Relaxed structures from a DFT study of a Si dangling bond (backed by two Si and one O) near the interface of HfO2 on Si(001)

They can include metastable forms and reference structures, such as a clean host or a free molecule. Learned potentials proposed many of the starting structures, and made any amorphous part.

A reaction's end (H5Hf39O91Si104, net moment 1 μB), relaxed in r2SCAN:
239
Lattice="10.8885 0 0 0 10.8885 0 -0.3885 -0.5417 31.6355" pbc="T T T"
O 1.155 4.073 0.239
O 1.379 9.347 0.165
Si 7.68 8.389 0.389
Si 0.191 10.461 0.399
Si 2.389 3.025 0.535
Si 5.438 10.75 0.469
Si -0.003 5.163 0.636
Si 2.476 8.229 0.639
Si 7.576 3.131 0.735
Si 5.998 4.926 0.71
H 3.613 5.311 0.687
Si 1.25 1.286 1.698
Si 9.366 9.467 1.704
Si 3.951 4.227 1.785
Si 6.607 1.349 1.881
Si 1.206 6.736 1.905
Si 6.741 6.79 1.897
Si 3.974 9.52 1.876
Si 9.362 4.024 1.97
Si 8.06 -0.033 3.136
Si 2.587 0.009 3.183
Si 10.77 2.589 3.175
Si 5.307 8.117 3.221
Si 10.69 8.13 3.171
Si 5.26 2.688 3.263
Si 2.595 5.435 3.283
Si 8.091 5.475 3.309
Si 1.191 9.511 4.516
Si 6.695 9.502 4.529
Si 3.911 1.338 4.609
Si 9.389 1.295 4.562
Si 1.224 4.007 4.554
Si 6.652 4.076 4.576
Si 3.934 6.799 4.62
Si 9.434 6.808 4.649
Si 5.318 -0.038 5.907
Si 10.735 -0.05 5.931
Si 8.024 2.686 5.906
Si 10.785 5.394 5.938
Si 2.547 8.163 5.923
Si 8.026 8.163 5.944
Si 2.564 2.691 5.964
Si 5.292 5.42 5.957
Si 1.196 1.324 7.292
Si 6.663 1.327 7.288
Si 9.388 4.048 7.27
Si 3.931 4.055 7.322
Si 1.23 6.77 7.312
Si 6.664 6.794 7.289
Si 3.936 9.504 7.269
Si 9.38 9.499 7.322
Si 2.577 -0.029 8.624
Si 10.735 2.696 8.645
Si 8.034 5.423 8.617
Si 5.28 8.136 8.639
Si 8.012 -0.029 8.676
Si 5.3 2.682 8.663
Si 2.581 5.416 8.693
Si 10.735 8.123 8.668
Si 3.906 1.32 10.012
Si 9.383 1.35 10.014
Si 1.198 4.041 10.037
Si 6.679 4.079 9.981
Si 3.958 6.778 10.039
Si 9.373 6.751 10.027
Si 1.234 9.498 9.992
Si 6.62 9.489 10.022
Si -0.113 -0.011 11.339
Si 8.036 2.746 11.349
Si 5.243 -0.039 11.383
Si 2.559 2.673 11.398
Si 5.322 5.395 11.38
Si 10.737 5.405 11.408
Si 2.581 8.148 11.37
Si 7.961 8.085 11.362
Si 6.595 1.425 12.629
Si 9.368 9.493 12.587
Si 3.95 4.032 12.729
Si 1.255 6.768 12.728
Si 1.207 1.321 12.797
Si 9.379 4.056 12.799
Si 6.638 6.726 12.811
Si 3.896 9.483 12.793
Si 7.998 0.04 13.811
Si 10.7 8.146 13.959
Si 5.282 2.693 14.137
Si 2.656 5.41 14.1
Si 5.23 8.08 14.145
Si 2.554 -0.034 14.196
Si -0.116 2.722 14.173
Si 8.007 5.365 14.21
Si 6.69 9.591 15.155
Si 9.246 1.317 15.304
Si 9.477 6.764 15.413
Si 1.128 9.417 15.433
Si 1.318 4.09 15.521
Si 3.969 1.303 15.57
Si 6.603 4.019 15.614
Si 3.93 6.722 15.643
Si 8.117 8.337 16.436
Si 10.331 10.597 16.557
Si 0.344 5.866 16.722
Si 1.99 7.617 16.663
Si 5.557 -0.019 16.752
Si 7.689 2.287 16.794
Si 2.915 2.961 16.897
Si 5.146 5.201 17.108
O 9.184 9.48 17.201
O 6.642 1.1 17.334
O 6.982 7.647 17.333
O 4.032 4.018 17.578
O 10.583 0.429 18.018
H 8.389 2.829 17.984
O 5 9.887 17.963
H 2.168 8.051 18.067
O -0.017 5.421 18.233
O 2.349 2.326 18.295
O 5.733 5.758 18.536
Hf 5.963 8.002 19.031
Hf 9.219 10.231 19.301
O 7.702 8.991 19.407
Hf 0.982 1.4 19.459
O 1.656 10.292 19.537
O 3.893 7.885 19.576
Hf 3.66 9.996 19.699
O 10.56 2.842 19.778
O 8.567 6.158 19.847
O 8.075 0.898 19.872
O 4.313 1.059 19.927
O 5.956 3.016 20.022
Hf 10.102 4.863 19.97
Hf 3.924 3.169 20.199
O 10.098 8.744 20.305
Hf 6.811 4.96 20.436
O 2.46 4.558 20.485
O 8.488 3.781 20.648
O 5.469 9.723 20.618
O 6.502 7.134 20.744
O 10.473 0.38 20.78
Hf 6.234 0.89 20.759
O 4.795 5.062 21.046
O 2.071 1.969 21.068
Hf 3.316 6.614 21.136
Hf 8.367 7.851 21.171
Hf 9.194 2.014 21.371
O 0.33 5.282 21.548
Hf 0.842 9.58 21.472
O 1.501 7.648 21.579
O 2.936 10.072 21.63
O 7.594 9.911 21.892
O 7.295 1.945 22.162
O 4.031 2.885 22.237
Hf 1.649 3.815 22.288
O 4.402 7.666 22.323
O 9.12 6.359 22.42
O 6.88 4.968 22.483
O 5.232 0.48 22.633
O -0.24 2.829 22.552
Hf 3.187 0.877 22.733
Hf 5.675 9.113 22.748
O 3.019 5.436 22.941
O 10.162 8.745 22.855
Hf 0.144 6.768 23.005
Hf 5.005 4.535 23.22
O 7.394 7.974 23.249
O 1.054 -0.251 23.261
O 9.201 0.775 23.392
O 2.023 2.259 23.678
Hf 8.599 9.761 23.714
Hf 7.809 6.019 24.018
Hf 0.19 1.484 24.081
Hf 6.763 1.499 24.068
O 0.846 5.046 24.065
O 1.625 7.723 24.346
O 6.024 3.27 24.369
O 6.627 10.363 24.445
O 3.291 -0.251 24.474
O 5.694 6 24.517
O 9.91 6.662 24.839
O 4.939 8.581 24.751
Hf 2.604 5.988 24.971
O 3.649 4.228 25.104
O 8.529 4.426 25.196
Hf 1.635 9.581 25.238
O 0.231 2.865 25.531
O 5.09 1.37 25.567
O 7.971 1.508 25.746
O 8.817 9.611 25.701
O 0.71 0.406 25.785
Hf 10.492 4.806 25.767
O 7.617 7.035 25.857
Hf 4.794 10.29 25.859
Hf 5.638 7.259 26.111
Hf 4.326 2.983 26.445
O 3.629 6.824 26.53
O 1.386 5.649 26.557
Hf 9.383 7.768 26.568
O 0.307 8.731 26.695
O 3.051 9.487 26.749
Hf 7.759 3.288 26.81
O 5.9 4.181 26.881
O 6.191 9.194 27.057
Hf 7.987 -0.125 27.298
Hf 0.443 1.829 27.349
O 9.738 3.371 27.334
O 2.46 2.685 27.366
O 9.866 5.988 27.511
O 4.485 0.329 27.922
O 9.798 0.488 27.857
O 7.088 1.708 28.005
O 6.061 6.749 28.143
Hf 2.284 6.612 28.173
O 8.871 8.891 28.217
O 1.416 0.219 28.536
O 7.802 4.33 28.708
O 3.644 5.241 28.699
Hf -0.098 9.717 28.674
Hf 3.083 9.933 28.718
O 4.706 2.937 28.763
Hf 5.826 4.879 28.861
O 1.619 8.469 28.932
Hf 10.02 4.598 29.015
O 0.467 2.94 29.097
O 6.941 -0.436 29.174
Hf 2.444 3.587 29.193
O 1.135 5.315 29.177
Hf 6.383 8.495 29.196
Hf 5.622 1.166 29.274
O 4.384 8.517 29.364
O 7.521 7.378 30.491
O 10.228 10.213 30.519
H 3.566 7.544 30.58
O 4.539 0.064 30.721
O 2.738 2.345 30.726
O 5.486 4.814 30.796
H 7.419 2.232 30.905
O 9.74 5.079 30.922
O 2.849 7.001 30.982
O 6.139 9.036 31.604

A reaction's end (H5Hf39O91Si104, net moment 1 μB), relaxed in r2SCAN:
239
Lattice="10.8885 0 0 0 10.8885 0 -0.3885 -0.5417 31.6355" pbc="T T T"
O 1.192 4.138 0.23
O 1.333 9.276 0.163
Si 7.605 8.337 0.348
Si 0.172 10.432 0.41
Si 5.314 10.66 0.411
Si 2.391 3.045 0.522
Si 7.414 3.171 0.697
Si 5.795 4.973 0.725
Si 10.866 5.163 0.662
Si 2.39 8.187 0.762
Si 1.232 1.283 1.675
Si 9.302 9.442 1.663
Si 6.512 1.309 1.794
Si 9.287 3.996 1.907
Si 3.952 4.078 1.918
Si 6.693 6.771 1.903
Si 3.924 9.486 1.918
Si 1.115 6.712 2.008
Si 7.999 -0.042 3.08
Si 10.712 2.573 3.133
Si 2.536 0.003 3.194
Si 5.284 8.098 3.244
Si 10.592 8.129 3.205
Si 5.204 2.625 3.261
Si 2.578 5.409 3.285
Si 8.049 5.443 3.293
Si 9.341 1.274 4.531
Si 1.178 3.982 4.535
Si 1.135 9.498 4.522
Si 6.666 9.5 4.528
Si 3.871 1.297 4.637
Si 6.617 4.031 4.563
Si 3.906 6.775 4.633
Si 9.368 6.778 4.668
Si 5.287 -0.061 5.919
Si 10.683 -0.056 5.923
Si 8 2.661 5.898
Si 10.752 5.376 5.929
Si 2.51 8.145 5.917
Si 7.98 8.149 5.949
Si 2.519 2.671 5.958
Si 5.265 5.39 5.951
Si 1.154 1.307 7.292
Si 6.638 1.31 7.29
Si 3.897 4.034 7.317
Si 9.362 4.026 7.265
Si 1.199 6.751 7.309
Si 6.626 6.774 7.293
Si 3.904 9.479 7.272
Si 9.345 9.483 7.322
Si 2.548 -0.043 8.615
Si 10.705 2.682 8.645
Si 8.014 5.41 8.608
Si 5.247 8.114 8.64
Si 7.986 -0.042 8.675
Si 5.273 2.666 8.655
Si 2.557 5.404 8.686
Si 10.709 8.109 8.659
Si 3.883 1.303 10.006
Si 9.358 1.335 10.018
Si 1.175 4.029 10.033
Si 6.657 4.067 9.973
Si 9.354 6.737 10.023
Si 3.932 6.761 10.043
Si 1.212 9.483 9.989
Si 6.595 9.474 10.019
Si -0.131 -0.023 11.333
Si 8.016 2.738 11.343
Si 5.224 -0.048 11.375
Si 2.543 2.661 11.387
Si 5.306 5.383 11.374
Si 10.724 5.398 11.402
Si 2.562 8.136 11.367
Si 7.946 8.073 11.351
Si 6.577 1.417 12.625
Si 9.354 9.479 12.582
Si 3.939 4.015 12.723
Si 1.248 6.753 12.731
Si 1.195 1.311 12.79
Si 9.368 4.048 12.793
Si 6.628 6.715 12.803
Si 3.884 9.474 12.791
Si 7.991 0.035 13.792
Si 10.692 8.136 13.945
Si 5.27 2.682 14.13
Si 2.655 5.398 14.091
Si 5.225 8.072 14.136
Si 2.545 -0.038 14.189
Si -0.119 2.716 14.165
Si 8.001 5.362 14.2
Si 6.687 9.589 15.144
Si 9.239 1.311 15.291
Si 9.478 6.759 15.406
Si 1.119 9.411 15.421
Si 1.32 4.086 15.523
Si 3.965 1.294 15.573
Si 6.598 4.012 15.601
Si 3.93 6.711 15.638
Si 8.128 8.343 16.417
Si 10.333 10.601 16.544
Si 1.99 7.614 16.648
Si 5.565 -0.021 16.744
Si 0.347 5.866 16.712
Si 7.686 2.283 16.775
Si 2.927 2.965 16.896
Si 5.158 5.197 17.103
O 9.185 9.489 17.207
O 6.644 1.098 17.343
O 7.005 7.648 17.335
O 4.05 4.011 17.609
O 10.6 0.431 18.017
H 8.39 2.831 17.963
O 5.023 9.885 17.976
H 2.178 8.056 18.05
O -0.011 5.425 18.235
O 2.373 2.345 18.318
O 5.753 5.756 18.538
Hf 5.984 8.007 19.009
Hf 9.229 10.239 19.294
Hf 0.992 1.405 19.446
O 7.716 8.995 19.414
O 1.68 10.309 19.549
O 3.917 7.901 19.588
Hf 3.685 10.006 19.695
O 10.583 2.853 19.798
O 8.089 0.91 19.887
O 4.321 1.077 19.936
O 8.587 6.167 19.861
O 5.967 3.026 20.029
Hf 10.128 4.875 19.969
Hf 3.929 3.184 20.157
O 10.115 8.763 20.315
Hf 6.828 4.973 20.426
O 2.485 4.58 20.485
O 8.504 3.791 20.641
O 5.49 9.757 20.636
O 6.518 7.143 20.743
O 10.489 0.394 20.782
Hf 6.244 0.931 20.755
O 2.084 1.989 21.072
O 4.819 5.08 21.056
Hf 3.345 6.638 21.136
Hf 8.382 7.859 21.162
Hf 9.216 2.029 21.372
Hf 0.863 9.605 21.474
O 0.359 5.295 21.561
O 1.527 7.669 21.586
O 2.954 10.088 21.637
O 7.638 9.909 21.892
O 7.309 1.968 22.178
O 4.05 2.906 22.228
Hf 1.68 3.827 22.275
O 4.431 7.683 22.337
O 9.159 6.373 22.428
O 6.909 4.947 22.495
O 5.249 0.504 22.646
O -0.217 2.854 22.563
Hf 3.202 0.897 22.723
Hf 5.711 9.132 22.737
O 3.039 5.46 22.945
O 10.21 8.761 22.879
Hf 0.181 6.791 23.004
Hf 5.017 4.549 23.206
O 7.423 7.973 23.247
O 1.073 -0.205 23.263
O 9.231 0.796 23.4
O 2.054 2.285 23.691
Hf 8.632 9.782 23.706
Hf 7.855 6.021 24.003
Hf 0.216 1.523 24.087
Hf 6.761 1.49 24.065
O 0.879 5.073 24.102
O 5.975 3.261 24.45
O 1.661 7.753 24.359
O 6.683 10.367 24.421
O 3.306 -0.238 24.482
O 5.753 5.998 24.514
O 4.983 8.606 24.755
O 9.968 6.679 24.861
Hf 2.609 6.015 24.977
O 3.669 4.272 25.082
O 8.576 4.439 25.22
Hf 1.648 9.619 25.245
O 5.128 1.324 25.583
O 0.274 2.91 25.562
O 7.982 1.52 25.748
O 8.847 9.634 25.712
O 0.721 0.445 25.799
Hf 10.549 4.85 25.804
O 7.684 7.055 25.84
Hf 4.762 10.274 25.896
Hf 5.721 7.274 26.075
Hf 4.411 3.01 26.349
O 3.71 6.874 26.482
O 1.459 5.714 26.647
Hf 9.432 7.811 26.565
O 0.346 8.762 26.709
Hf 7.785 3.267 26.782
O 3.024 9.529 26.788
O 5.94 4.183 26.939
O 6.228 9.199 27.065
Hf 8.006 -0.145 27.32
O 2.576 2.677 27.334
Hf 0.471 1.86 27.354
O 9.721 3.361 27.364
O 9.876 6.009 27.536
O 9.809 0.543 27.866
O 4.513 0.33 27.956
O 7.09 1.691 28.018
O 6.123 6.714 28.104
Hf 2.547 6.851 28.153
O 8.92 8.932 28.215
O 1.433 0.293 28.551
O 3.685 5.289 28.688
Hf -0.077 9.764 28.684
O 7.833 4.324 28.794
Hf 3.093 10.013 28.833
O 4.764 2.959 28.857
Hf 5.864 4.89 28.919
O 0.579 3.145 29.004
Hf 9.929 4.641 29.006
O 1.61 8.554 28.997
Hf 2.582 3.592 29.131
O 4.235 8.318 29.052
O 6.926 -0.477 29.211
Hf 6.267 8.466 29.175
Hf 5.667 1.157 29.303
O 1.195 5.557 29.288
H 1.315 5.902 30.189
O 7.429 7.322 30.439
O 10.249 10.231 30.525
O 4.367 -0.146 30.589
O 2.751 2.384 30.707
H 7.242 2.298 30.844
O 5.249 4.983 30.826
O 9.818 5.153 30.915
O 2.684 6.853 31.079
H 3.561 6.454 31.18
O 5.999 8.936 31.515

A reaction's end (H5Hf39O91Si104, net moment 1 μB), relaxed in r2SCAN:
239
Lattice="10.8885 0 0 0 10.8885 0 -0.3885 -0.5417 31.6355" pbc="T T T"
O 1.121 4.073 0.248
O 1.263 9.312 0.21
Si 7.603 8.354 0.356
Si 0.121 10.475 0.405
Si 5.314 10.671 0.401
Si 2.37 3.038 0.515
Si 7.507 3.097 0.717
Si 5.949 4.907 0.708
Si 10.847 5.155 0.656
H 3.603 5.331 0.724
Si 2.326 8.17 0.688
Si 1.218 1.286 1.679
Si 9.277 9.463 1.677
Si 6.498 1.306 1.813
Si 3.902 4.222 1.805
Si 3.891 9.452 1.844
Si 9.301 3.995 1.944
Si 6.69 6.768 1.893
Si 1.097 6.709 2.003
Si 7.967 -0.047 3.103
Si 2.531 -0.022 3.159
Si 10.724 2.575 3.158
Si 5.199 2.66 3.242
Si 5.247 8.088 3.21
Si 10.579 8.135 3.194
Si 2.538 5.411 3.315
Si 8.04 5.45 3.298
Si 9.323 1.279 4.529
Si 1.126 9.5 4.508
Si 6.627 9.485 4.519
Si 3.856 1.307 4.593
Si 1.165 3.981 4.564
Si 6.599 4.047 4.558
Si 3.883 6.783 4.628
Si 9.357 6.788 4.662
Si 5.265 -0.053 5.903
Si 10.673 -0.057 5.916
Si 7.977 2.671 5.893
Si 5.246 5.396 5.95
Si 10.733 5.383 5.939
Si 7.955 8.149 5.946
Si 2.492 8.155 5.918
Si 2.513 2.662 5.958
Si 1.141 1.305 7.288
Si 6.619 1.312 7.279
Si 3.884 4.033 7.312
Si 9.339 4.033 7.266
Si 1.185 6.758 7.309
Si 6.608 6.775 7.291
Si 3.885 9.492 7.267
Si 9.328 9.485 7.311
Si 2.53 -0.04 8.622
Si 10.693 2.687 8.642
Si 7.992 5.412 8.615
Si 5.231 8.124 8.639
Si 7.971 -0.039 8.67
Si 5.262 2.67 8.657
Si 2.542 5.403 8.685
Si 10.692 8.115 8.661
Si 3.869 1.309 10.007
Si 9.346 1.338 10.012
Si 1.161 4.031 10.032
Si 6.641 4.068 9.978
Si 9.336 6.742 10.022
Si 3.917 6.765 10.038
Si 1.195 9.486 9.99
Si 6.582 9.478 10.016
Si 10.744 -0.017 11.338
Si 8.005 2.74 11.346
Si 5.212 -0.046 11.379
Si 2.529 2.667 11.394
Si 5.292 5.389 11.379
Si 10.708 5.4 11.405
Si 2.548 8.14 11.369
Si 7.93 8.08 11.359
Si 6.569 1.418 12.626
Si 9.341 9.485 12.586
Si 3.923 4.025 12.726
Si 1.228 6.761 12.728
Si 1.182 1.315 12.795
Si 9.354 4.051 12.796
Si 6.612 6.721 12.808
Si 3.871 9.477 12.791
Si 7.979 0.04 13.809
Si 10.679 8.142 13.961
Si 5.263 2.691 14.133
Si 2.637 5.409 14.099
Si 5.212 8.08 14.145
Si 2.535 -0.036 14.195
Si -0.134 2.721 14.172
Si 7.989 5.366 14.208
Si 6.678 9.589 15.154
Si 9.233 1.315 15.304
Si 9.463 6.761 15.419
Si 1.113 9.414 15.432
Si 1.305 4.088 15.522
Si 3.957 1.3 15.567
Si 6.588 4.019 15.608
Si 3.916 6.72 15.643
Si 8.112 8.343 16.439
Si 10.324 10.6 16.563
Si 0.334 5.863 16.726
Si 1.979 7.616 16.665
Si 5.552 -0.015 16.75
Si 7.679 2.292 16.79
Si 2.912 2.963 16.893
Si 5.144 5.205 17.11
O 9.177 9.486 17.204
O 6.633 1.107 17.332
O 6.975 7.65 17.331
O 4.031 4.017 17.576
O 10.588 0.429 18.024
H 8.381 2.838 17.977
O 5.004 9.892 17.963
H 2.162 8.048 18.069
O -0.012 5.42 18.24
O 2.349 2.327 18.288
O 5.735 5.759 18.537
Hf 5.978 8.009 19.038
Hf 9.228 10.238 19.316
O 7.723 8.985 19.404
Hf 0.996 1.407 19.465
O 1.678 10.305 19.541
O 3.914 7.903 19.58
Hf 3.683 10.012 19.706
O 10.575 2.849 19.784
O 8.089 0.912 19.883
O 4.331 1.078 19.927
O 8.586 6.157 19.853
O 5.979 3.025 20.031
Hf 10.126 4.869 19.988
Hf 3.943 3.186 20.199
O 10.121 8.755 20.314
Hf 6.839 4.967 20.448
O 2.491 4.579 20.485
O 5.502 9.745 20.618
O 8.512 3.787 20.665
O 6.525 7.137 20.747
O 10.491 0.389 20.787
Hf 6.249 0.924 20.768
O 2.091 1.989 21.067
O 4.826 5.075 21.056
Hf 3.347 6.634 21.144
Hf 8.392 7.856 21.176
Hf 9.218 2.02 21.387
Hf 0.868 9.598 21.48
O 0.368 5.295 21.559
O 1.535 7.665 21.581
O 2.961 10.084 21.634
O 7.653 9.901 21.879
O 7.317 1.957 22.186
O 4.049 2.906 22.235
Hf 1.688 3.833 22.295
O 4.439 7.686 22.328
O 9.166 6.368 22.424
O 6.918 4.954 22.499
O 5.254 0.492 22.636
O -0.209 2.851 22.554
Hf 3.209 0.887 22.739
Hf 5.72 9.132 22.746
O 3.05 5.464 22.944
O 10.217 8.759 22.871
Hf 0.191 6.788 23.011
Hf 5.025 4.557 23.221
O 7.436 7.975 23.245
O 1.09 -0.209 23.255
O 9.236 0.792 23.398
O 2.059 2.283 23.686
Hf 8.64 9.774 23.715
Hf 7.869 6.018 24.022
Hf 0.222 1.515 24.088
Hf 6.798 1.501 24.097
O 0.896 5.072 24.085
O 1.669 7.756 24.349
O 5.964 3.251 24.406
O 6.691 10.37 24.412
O 3.323 -0.228 24.482
O 5.765 6.005 24.517
O 4.99 8.604 24.747
O 9.971 6.681 24.852
Hf 2.64 6.031 24.989
O 3.691 4.283 25.096
O 8.588 4.44 25.231
Hf 1.663 9.611 25.254
O 0.279 2.901 25.536
O 5.164 1.333 25.604
O 8.857 9.637 25.709
O 0.746 0.443 25.788
O 8.015 1.53 25.765
Hf 10.57 4.849 25.794
O 7.691 7.063 25.838
Hf 4.787 10.28 25.893
Hf 5.719 7.277 26.087
Hf 4.435 3.017 26.379
O 3.714 6.87 26.513
O 1.469 5.711 26.607
Hf 9.443 7.8 26.578
O 0.347 8.778 26.699
O 3.048 9.528 26.773
Hf 7.862 3.288 26.855
O 6.004 4.176 26.9
O 6.239 9.2 27.053
Hf 8.034 -0.135 27.323
Hf 0.516 1.861 27.35
O 2.563 2.705 27.324
O 9.831 3.418 27.366
O 9.935 6.03 27.538
O 4.527 0.316 27.941
O 9.837 0.542 27.854
O 7.131 1.696 28.037
O 6.17 6.727 28.1
Hf 2.501 6.744 28.206
O 8.932 8.934 28.216
O 1.455 0.272 28.543
O 3.768 5.269 28.678
Hf -0.058 9.765 28.682
O 4.777 2.939 28.77
O 7.895 4.323 28.751
Hf 3.113 9.973 28.805
Hf 5.929 4.881 28.877
Hf 10.148 4.66 29.03
O 1.619 8.532 28.978
O 0.593 3.021 29.075
Hf 2.579 3.614 29.143
O 4.293 8.351 29.105
O 6.937 -0.471 29.201
O 1.291 5.403 29.239
Hf 6.299 8.468 29.167
Hf 5.667 1.157 29.277
O 7.45 7.339 30.462
O 10.223 10.266 30.517
O 4.39 -0.105 30.6
O 2.773 2.398 30.729
H 1.93 6.168 30.657
O 5.473 4.802 30.797
H 7.356 2.223 30.879
O 9.793 5.148 30.922
O 2.56 6.83 31.026
O 6.027 8.969 31.545

A reaction's end (H5Hf39O91Si104, net moment 1 μB), relaxed in r2SCAN:
239
Lattice="10.8885 0 0 0 10.8885 0 -0.3885 -0.5417 31.6355" pbc="T T T"
O 1.197 4.152 0.227
O 1.334 9.33 0.196
Si 7.62 8.361 0.372
Si 0.162 10.47 0.426
Si 5.331 10.689 0.425
Si 2.397 3.063 0.533
Si 7.423 3.173 0.728
Si 5.809 4.973 0.723
Si 10.864 5.17 0.657
Si 2.392 8.225 0.776
Si 1.231 1.312 1.69
Si 9.307 9.465 1.687
Si 6.521 1.32 1.826
Si 9.295 4.01 1.921
Si 3.961 4.096 1.921
Si 6.686 6.785 1.898
Si 3.927 9.519 1.929
Si 1.122 6.726 1.994
Si 8.002 -0.031 3.108
Si 2.539 0.029 3.206
Si 10.719 2.596 3.154
Si 5.285 8.117 3.246
Si 10.606 8.142 3.209
Si 5.205 2.644 3.276
Si 2.581 5.426 3.284
Si 8.047 5.462 3.295
Si 9.347 1.29 4.547
Si 1.187 4.003 4.548
Si 1.145 9.513 4.53
Si 6.667 9.507 4.544
Si 6.622 4.048 4.572
Si 3.909 6.791 4.635
Si 3.873 1.317 4.652
Si 9.374 6.792 4.67
Si 5.29 -0.049 5.931
Si 10.691 -0.046 5.935
Si 8.002 2.677 5.91
Si 10.755 5.391 5.94
Si 2.516 8.158 5.926
Si 2.523 2.689 5.974
Si 5.269 5.404 5.959
Si 7.986 8.159 5.961
Si 1.16 1.318 7.304
Si 6.642 1.321 7.302
Si 3.904 4.048 7.33
Si 9.367 4.038 7.277
Si 1.204 6.764 7.319
Si 6.632 6.783 7.303
Si 3.909 9.489 7.284
Si 9.352 9.494 7.333
Si 2.552 -0.035 8.628
Si 8.018 5.419 8.621
Si 7.991 -0.033 8.685
Si 5.278 2.677 8.667
Si 10.709 2.691 8.657
Si 2.561 5.415 8.697
Si 5.254 8.124 8.652
Si 10.715 8.119 8.672
Si 3.888 1.311 10.018
Si 9.363 1.342 10.029
Si 1.181 4.037 10.044
Si 6.663 4.074 9.986
Si 9.36 6.744 10.035
Si 1.217 9.49 10.002
Si 6.602 9.482 10.03
Si 3.938 6.769 10.054
Si -0.127 -0.017 11.343
Si 5.229 -0.043 11.384
Si 2.547 2.667 11.398
Si 8.021 2.743 11.354
Si 5.311 5.388 11.384
Si 10.73 5.403 11.412
Si 2.568 8.141 11.377
Si 7.951 8.079 11.362
Si 6.583 1.42 12.634
Si 9.361 9.483 12.593
Si 3.946 4.017 12.733
Si 1.256 6.754 12.741
Si 1.2 1.315 12.8
Si 9.375 4.051 12.802
Si 6.634 6.718 12.813
Si 3.89 9.478 12.8
Si 7.996 0.038 13.799
Si 10.698 8.136 13.949
Si 5.275 2.682 14.137
Si 2.663 5.398 14.099
Si 5.231 8.073 14.143
Si 2.55 -0.036 14.195
Si -0.114 2.719 14.174
Si 8.007 5.363 14.207
Si 6.693 9.591 15.149
Si 9.243 1.312 15.299
Si 9.487 6.758 15.41
Si 1.125 9.41 15.423
Si 1.328 4.085 15.531
Si 3.971 1.291 15.579
Si 6.604 4.009 15.607
Si 3.938 6.71 15.646
Si 8.135 8.34 16.415
Si 10.34 10.598 16.542
Si 5.57 -0.025 16.748
Si 0.356 5.866 16.715
Si 1.997 7.614 16.651
Si 7.689 2.279 16.782
Si 2.935 2.961 16.903
Si 5.165 5.192 17.105
O 9.193 9.485 17.208
O 7.016 7.644 17.337
O 6.647 1.095 17.351
O 4.058 4.007 17.618
O 10.612 0.423 18.018
H 8.391 2.828 17.971
O 5.03 9.876 17.981
H 2.184 8.059 18.053
O -0.002 5.42 18.237
O 2.39 2.335 18.328
O 5.765 5.749 18.54
Hf 5.993 7.996 19.009
Hf 9.243 10.223 19.29
Hf 1.003 1.388 19.446
O 7.726 8.983 19.42
O 3.924 7.881 19.59
O 1.687 10.291 19.553
Hf 3.692 9.986 19.695
O 10.598 2.84 19.804
O 8.101 0.891 19.884
O 4.329 1.056 19.943
O 8.596 6.155 19.862
O 5.975 3.008 20.025
Hf 10.137 4.862 19.966
Hf 3.939 3.163 20.152
O 10.126 8.746 20.314
Hf 6.835 4.959 20.417
O 2.492 4.557 20.487
O 8.512 3.775 20.632
O 5.495 9.735 20.638
O 6.526 7.131 20.745
O 10.499 0.378 20.785
Hf 6.256 0.906 20.752
O 2.092 1.966 21.076
O 4.828 5.06 21.052
Hf 3.355 6.615 21.132
Hf 8.391 7.843 21.16
Hf 9.225 2.015 21.365
Hf 0.871 9.585 21.475
O 0.364 5.273 21.563
O 1.534 7.648 21.59
O 2.961 10.071 21.643
O 7.635 9.899 21.901
O 7.319 1.949 22.168
O 4.062 2.881 22.228
Hf 1.683 3.799 22.27
O 4.432 7.662 22.338
O 9.164 6.355 22.428
O 6.919 4.938 22.485
O -0.212 2.828 22.568
O 5.262 0.482 22.651
Hf 3.215 0.88 22.725
Hf 5.713 9.11 22.738
O 3.053 5.427 22.943
O 10.209 8.739 22.875
Hf 0.184 6.772 23.004
Hf 5.039 4.515 23.205
O 1.076 -0.24 23.276
O 7.428 7.957 23.25
O 9.228 0.776 23.409
O 2.058 2.259 23.691
Hf 8.636 9.758 23.71
Hf 7.856 6.006 23.998
Hf 0.223 1.491 24.09
Hf 6.78 1.469 24.056
O 0.886 5.049 24.098
O 6.031 3.248 24.426
O 1.67 7.726 24.362
O 6.682 10.345 24.442
O 3.313 -0.257 24.493
O 5.752 5.981 24.509
O 4.987 8.586 24.757
Hf 2.625 5.975 24.947
O 9.972 6.66 24.861
O 3.683 4.233 25.092
O 8.582 4.421 25.205
Hf 1.665 9.592 25.252
O 5.131 1.325 25.579
O 0.274 2.881 25.559
O 8.862 9.615 25.716
O 0.734 0.417 25.809
O 7.99 1.491 25.753
Hf 10.539 4.82 25.794
O 7.687 7.032 25.846
Hf 4.788 10.263 25.89
Hf 5.723 7.257 26.077
Hf 4.39 2.976 26.392
O 3.707 6.847 26.463
O 1.457 5.677 26.63
Hf 9.438 7.793 26.567
O 0.368 8.718 26.721
Hf 7.775 3.253 26.765
O 3.052 9.485 26.802
O 5.934 4.172 26.91
O 6.224 9.184 27.076
Hf 8.015 -0.15 27.321
O 2.543 2.664 27.348
Hf 0.473 1.844 27.358
O 9.717 3.341 27.353
O 9.891 5.989 27.531
O 9.819 0.517 27.875
O 4.515 0.319 27.95
O 7.094 1.689 28.016
O 6.106 6.725 28.115
Hf 2.471 6.806 28.071
O 8.926 8.912 28.219
O 1.44 0.264 28.568
O 3.661 5.297 28.673
Hf -0.072 9.741 28.705
O 4.733 2.946 28.794
O 7.826 4.323 28.755
Hf 3.106 9.992 28.827
Hf 5.845 4.881 28.886
O 0.563 3.135 29.01
Hf 9.907 4.622 29.003
O 1.627 8.516 28.999
Hf 2.56 3.599 29.146
O 6.93 -0.471 29.207
O 4.258 8.326 29.211
Hf 6.295 8.465 29.198
Hf 5.665 1.158 29.299
O 1.189 5.547 29.305
H 1.337 5.934 30.186
O 7.462 7.353 30.462
O 10.24 10.238 30.531
O 4.393 -0.102 30.606
O 2.758 2.398 30.716
H 3.463 7.32 30.709
O 5.359 4.875 30.793
H 7.227 2.293 30.869
O 9.799 5.138 30.91
O 2.737 6.855 31.166
O 6.022 8.966 31.536
